At the r²SCAN level, the A15 Mo₃Ge(221) surface [#223] shows a workfunction of 4.17 eV. According to r²SCAN+D4, rhombohedral lithium hexafluorotantalate [#148] has a ΔE_f of -3.51 eV per atom. At the Meep, on r²SCAN+U with the gap of HSE06 level, monoclinic gadolinium molybdate shows a wire-grid polarisation extinction ratio for 365 nm light of 0.1 dB and a WGP transmittance at 365 nm of 96 %. At the Meep, on r²SCAN with the gap of G0W0@r²SCAN level, orthorhombic ZnSiN2 [Pna21] (gap: G0W0, wavelength: 193, period: 100, width: 30, height: 150) shows a wire-grid polarisation extinction ratio for 193 nm light of 5.3 dB and a WGP transmittance at 193 nm of 63 %. At the r²SCAN+rVV10 level, the (116) surface plane of tetragonal indium lead selenide (In₂PbSe) [#122] shows a surface energy per unit area of 0.48 J/m². According to r²SCAN, with independent particles, orthorhombic TiW₅ intermetallic [#65] has a film extinction coefficient at 193 nm of 3.44, a 193 nm refractive index (RI) of the film of 1.41 and a thickness needed to block 193 nm light to OD 3 of 31 nm. At the r²SCAN's bands fitted to HSE06's (without spin-orbit coupling) level, rhombohedral Ca₂AsBr [#166] (temperature: 900, bands: hse06, carriers: holes, doping: 19) shows an electronic gap of the bands employed (HSE06 hybrid functional) of 2.13 eV. At the an optimally tuned hybrid (PBE-based) level, monoclinic (CH₇N₄)₂(C₃H₂N₈) [#4] shows a calculated difference between the minimum direct gap and the fundamental gap with the optimally tuned hybrid functional of 0.11 eV, an optimally tuned short-range exact-exchange fraction of 38.2 % and a spatial spread of the Wannier orbital on which the hybrid functional is tuned of 2.66 Å².